First-principles data

Nb<sub>6</sub>Mo<sub>5</sub>Ge(001) surface (Immm), 13.5 Å film
functional: PBEsol
WF: 4.8 eV

MgZn<sub>5</sub>S<sub>3</sub>Te<sub>3</sub> (P3m1), neutral V<sub>Zn</sub> defect (site 2 of 5), 36-atom cell, from the pure elements
functional: r2SCAN+D4
defect formation enthalpy ΔH<sub>f</sub>: 2.2 eV

BaZrSiO<sub>5</sub> (C2/c), neutral H<sub>i</sub> defect, 32-atom cell
functional: TM
total magnetic moment per cell: 1 μB

IrIn<sub>2</sub>O<sub>6</sub>(001) surface (Pnnm), 13.1 Å film
functional: HSE06
WF: 5.2 eV

FeCo<sub>3</sub>Ni<sub>12</sub> (P4/mmm)
functional: PET-OMat-S (machine-learned potential)
K<sub>0</sub>: 181 GPa

AgSbSe<sub>3</sub>(100) surface (C2/m), 20.4 Å film
functional: r2SCAN
surface energy: 0.3 J m⁻²

EuCuGa<sub>3</sub> (I4mm), Pb<sub>Ga</sub> defect (5-fold site), 1 in 15
functional: PBEsol
remark: not the ground state
unit-cell parameter a: 4.228 Å
c: 10.50 Å
average bond length at the dopant site (5 nearest neighbors): 2.775 Å
volumetric strain based on volume per atom: 3.141 %

CdZn<sub>3</sub>S<sub>3</sub>Se (P3m1), neutral V<sub>Zn</sub> defect (site 5 of 6), 48-atom cell, from the pure elements
functional: MACE-MPA-0 (machine-learned potential)
defect formation enthalpy ΔH<sub>f</sub>: 3.2 eV

Ti<sub>3</sub>Fe<sub>8</sub>Pt (P3m1), neutral V<sub>Fe</sub> defect (site 2 of 4), 36-atom cell
functional: r2SCAN
remark: doubtful
density of states N(E) averaged over approximately E<sub>F</sub> ± 0.4 eV: 0.732 states/eV per atom
spin polarization near E<sub>F</sub>: -32.22 %
total magnetic moment per cell: 46.8 μB
largest atomic spin magnetic moment: 2.752 μB

W2SnS5Te (Cm)
functional: rVV10
isotropic shear modulus μ (Hill approximation): 15.17 GPa
VRH-averaged elastic modulus E: 39.03 GPa
Poisson's ratio (Voigt–Reuss–Hill average): 0.286

AlGaSbAs (Cmmm)
functional: r2SCAN
electron band mass: 0.07 m0

orthorhombic BaSiO<sub>3</sub>(001) surface, 6.2 Å film
functional: PET-MAD-S 1.6 (machine-learned potential)
surface energy: 0.5 J m⁻²

Au<sub>6</sub>GeBi<sub>2</sub>(0001) surface (P-3m1), 17.4 Å film
functional: vdW-DF-cx
WF: 4.9 eV

Ca<sub>4</sub>MgAu (F-43m)
functional: PBEsol
density of states N(E) averaged over approximately E<sub>F</sub> ± 0.4 eV: 0.939 states/eV per atom
isotropic shear modulus μ (Hill approximation): 11.50 GPa
VRH-averaged elastic modulus E: 30.53 GPa
C<sub>11</sub>: 48.47 GPa
C<sub>12</sub>: 19.90 GPa
C<sub>44</sub>: 9.95 GPa

Ni<sub>2</sub>Se<sub>3</sub>S (C2/m)
functional: MS0
density of states N(E) averaged over approximately E<sub>F</sub> ± 0.4 eV: 0.415 states/eV per atom

Ni<sub>2</sub>GaSi(110) surface (P4/mmm), 7.9 Å film
functional: HSE06
remark: doubtful: it includes the strain energy of another functional's geometry
surface energy: 1.2 J m⁻²

Pd6Ni2AgSn3 (C2/m)
functional: PBEsol
mixing enthalpy with respect to P4/mmm Pd<sub>2</sub>NiSn and P4/mmm Pd<sub>2</sub>AgSn: 3.738 meV atom⁻¹

Y<sub>3</sub>Si (Pnma)
functional: SevenNet-l3i5 (machine-learned potential)
frequency of the lowest Γ-point optical mode (negative values denote imaginary frequencies): 52.57 cm^-1

Ag<sub>5</sub>In<sub>2</sub>Sn (Pmmm), neutral V<sub>Ag</sub> defect (site 2 of 4), 32-atom cell, from the pure elements
functional: r2SCAN
defect formation enthalpy ΔH<sub>f</sub>: 0.0 eV

CrIr (Pmma), (100) surface, 6.3 Å film
functional: rMS-RPBEl
remark: doubtful
total magnetic moment per atom: 0.5 μ_B/atom

InSeF (C2/m), 2D sheet, 2 layers
functional: HSE06+D3
mean NN distance: 2.277 Å
vertical distance between the top and bottom atoms: 9.359 Å
mean interlayer distance: 5.881 Å

HfZr<sub>2</sub>TiS<sub>8</sub> (Pm)
functional: HSE06+D3
theoretical E<sub>g</sub>: 1.4 eV

Pd<sub>8</sub>Si<sub>2</sub>S (P-1), neutral Pd<sub>Si</sub> defect, 33-atom cell
functional: HSE06
density of states N(E) averaged over approximately E<sub>F</sub> ± 0.4 eV: 0.335 states/eV per atom

La<sub>3</sub>Pd<sub>3</sub>PtGa<sub>4</sub> (Imm2)
functional: PET-MAD-S 1.6 (machine-learned potential)
cell volume per atom: 22 Å^3/atom

Y<sub>3</sub>Rh<sub>2</sub>Au<sub>3</sub> (P-62m)
functional: PBEsol+DMFT
largest screened d-shell local moment in the paramagnetic phase: 0.023 μB
max. d-shell μ<sub>inst</sub>: 1.148 μB
effective mass enhancement: 1.032

CsRb<sub>2</sub>MgBr<sub>5</sub>(100) surface (Immm), 10.5 Å film
functional: HISS
CBM depth below vacuum: 1.5 eV

CoAgSb<sub>2</sub> (P-3m1)
functional: PBEsol+DMFT
largest screened d-shell local moment in the paramagnetic phase: 0.200 μB
max. d-shell μ<sub>inst</sub>: 1.336 μB
effective mass enhancement: 1.277

InGa<sub>7</sub>Te<sub>2</sub>Se<sub>6</sub> (P1), neutral Se<sub>Te</sub> defect (next to 1 Ga and 2 In), 32-atom cell, from the pure elements
functional: MS1
remark: doubtful: it includes the strain energy of another functional's geometry
defect formation enthalpy ΔH<sub>f</sub>: -0.6 eV

Ta<sub>3</sub>TeI<sub>7</sub> (P6<sub>3</sub>mc)
functional: LDA
theoretical minimum direct band gap: 0.491 eV

Rh<sub>2</sub>ZnIn<sub>5</sub> (P4<sub>2</sub>/m), neutral C<sub>i</sub> defect, 32-atom cell
functional: HISS
density of states N(E) averaged over approximately E<sub>F</sub> ± 0.4 eV: 0.216 states/eV per atom

SrAcFeO<sub>4</sub> (I4mm), neutral H<sub>i</sub> defect, 35-atom cell
functional: BEEF-vdW
density of states N(E) averaged over approximately E<sub>F</sub> ± 0.4 eV: 0.405 states/eV per atom
spin polarization near E<sub>F</sub>: -74.49 %
total magnetic moment per cell: 21.44 μB
largest atomic spin magnetic moment: 3.563 μB

Mg3La4Ge (P4/mmm), (110) surface, 5.6 Å film
functional: HSE12s
remark: doubtful: it includes the strain energy of another functional's geometry
surface energy: 0.8 J m⁻²